Computed values

With r2SCAN-D4//ωB97X-D3(BJ), we obtain for the gas-phase dissociative ionization e⁻ + Cr(PF3)2 → Cr(PF3)⁺ + PF3 + 2 e⁻ (remark: not checked against measurements) a thermochemical threshold at 0 K of 6.83 eV.
With DFT-HSE06, we obtain for As on Ge's site next to F on O's site in rutile GeO2 in P42/mnm (in its lowest form at each charge) (remark: the pair may not be bound; not checked against measurements) a V_rel (q = +2, EF = VBM) of 2.8 Å3, a relaxation volume for q = +2, EF at the CBM of 19.7 Å3, a slope of defect formation energy vs. (001) biaxial tensile strain, charge state +2, Fermi level at VBM of -90 meV/% and a formation energy change per unit tensile strain under [100] uniaxial stress, q = +2, EF at the valence band maximum of -25 meV/%.
With ωB97M-V//ωB97X-D3(BJ), we obtain for gaseous BO2 (name: boron dioxide) a ΔE_relax (cation, neutral geometry → cation geometry) of -0.06 eV and an energy of the relaxed anion relative to the anion at the neutral geometry of 0.00 eV.
With PBEsol on r2SCAN geometries, we obtain for an additional ruthenium atom in the amorphous LaAlO3 matrix (charge 0, mean over cells' lowest sites) (remark: not checked against measurements; a learned potential made the glass) a solution energy with bulk ruthenium as the reference state of 3.54 eV and a dissolution energy with respect to a free Ru atom of -4.23 eV.